Ba3SiO5 [I4/mcm], ion: Li, by: interstitial / the learned potential PET-MAD (on structures that it relaxed and DFT didn't) / Li interstitial migration barrier (MLIP): 0.54 eV / ML-potential 3D percolation barrier for interstitial Li migration: 0.94 eV